Calculations on C6H4F2 [P21/c] with r2SCAN+rVV10 yield a hole mass (along c) of 1.4 m_e and a hole mass (along b) of 2.5 m_e.
Calculations on Cl18CsLuNb6 [P-31c] with r2SCAN yield a hole mass (along c) of 1.1 m_e.
Calculations on N4Sr3W [C2/c] with r2SCAN yield a hole mass (at 14° from a) of 8.3 m_e, a hole mass (along b) of 19 m_e and a hole mass (at 14° from the normal to the ab plane) of 20 m_e.
With r2SCAN+rVV10, we obtain for HfNa3Pm3S8 [R-3m] a hole mass (in the ab plane) of 1.3 m_e and a hole mass (along c) of 1.2 m_e.
Calculations on C3H3Cu3I3N3 [Pnma] with r2SCAN+rVV10 yield a hole mass (along a) of 1.7 m_e, a hole mass (along b) of 5.8 m_e and a hole mass (along c) of 6.9 m_e.
Calculations on As2CaFe2O10 [C2/m] with r2SCAN+U yield a hole mass (along b) of 1.4 m_e, a hole mass (at 18° from [101]) of 4.1 m_e and a hole mass (at 10° from [10−1]) of 19 m_e.
With r2SCAN, we obtain for N3PSr2 [Cmcm] a hole mass (along c) of 0.67 m_e and a hole mass (along b) of 0.85 m_e.
Calculations on CrSe6Y3 [Pnnm] with r2SCAN yield a hole mass (along b) of 0.29 m_e, a hole mass (along c) of 0.64 m_e and a hole mass (along a) of 2.4 m_e.
Calculations on Br6CaGa2 [R3] with r2SCAN+rVV10 yield a hole mass (in the ab plane) of 6.3 m_e and a hole mass (along c) of 2.4 m_e.
Calculations on IrLaSi [P4/nmm] with r2SCAN yield a hole mass (in the ab plane) of 1.5 m_e and a hole mass (along c) of 0.50 m_e.
With r2SCAN+U, we obtain for Ga2MgO6V [P1] a hole mass (at 24° from [1−11]) of 4.2 m_e, a hole mass (at 10° from [011]) of 7.4 m_e and a hole mass (at 4° from [11−1]) of 27 m_e.
Calculations on Ca2LaAgSe4 [P2/m] with r2SCAN+rVV10 yield a hole mass (along b) of 0.56 m_e, a hole mass (along [101]) of 0.88 m_e and a hole mass (along [10−1]) of 13 m_e.
With r2SCAN+rVV10, we obtain for C7H13Cl2N3O2 [P2_1] a hole mass (along b) of 7.5 m_e and a hole mass (along [101]) of 13 m_e.
Calculations on C6H8CuN6O8 [P2_1/c] with r2SCAN+rVV10 yield a hole mass (at 20° from a) of 8.8 m_e, a hole mass (along b) of 16 m_e and a hole mass (at 20° from the normal to the ab plane) of 39 m_e.
Calculations on Li3Te4U [P2/c] with r2SCAN+rVV10 yield a hole mass (along [101]) of 0.53 m_e, a hole mass (along b) of 0.59 m_e and a hole mass (along [10−1]) of 16 m_e.
Calculations on Y2CBr2 [P-3m1] with r2SCAN+rVV10 yield a hole mass (in the ab plane) of 1.4 m_e and a hole mass (along c) of 28 m_e.
With r2SCAN, we obtain for AcGaHfO5 [C2/c] a hole mass (at 10° from [101]) of 1.9 m_e, a hole mass (at 5° from [10−1]) of 2.7 m_e and a hole mass (along b) of 8.1 m_e.
Calculations on Ni2Ge(BO3)2 [R-3] with r2SCAN+U+rVV10 yield a hole mass (in the ab plane) of 3.6 m_e and a hole mass (along c) of 6.9 m_e.
Calculations on CaMnO3 [Imma] with r2SCAN+U yield a hole mass (along a) of 1.1 m_e and a hole mass (along c) of 1.3 m_e.
Calculations on atacamite-type Cd2ClH3O3 with r2SCAN yield a hole mass (along b) of 1.5 m_e, a hole mass (along c) of 2.8 m_e and a hole mass (along a) of 6.5 m_e.
Calculations on CaO11P2Ta2 [C2/c] with r2SCAN yield a hole mass (at 20° from [10−1]) of 2.6 m_e, a hole mass (at 32° from [101]) of 5.3 m_e and a hole mass (along b) of 9.5 m_e.
Calculations on F2LiO2P [C2/c] with r2SCAN yield a hole mass (at 11° from [101]) of 13 m_e.
Calculations on GaNb(PO4)2(SO4) [Cc] with r2SCAN yield a hole mass (along c) of 3.5 m_e and a hole mass (along b) of 3.8 m_e.
With r2SCAN+rVV10, we obtain for KS4SiTb [P2_1] a hole mass (along b) of 0.56 m_e, a hole mass (at 2° from [10−1]) of 4.7 m_e and a hole mass (at 15° from [101]) of 11 m_e.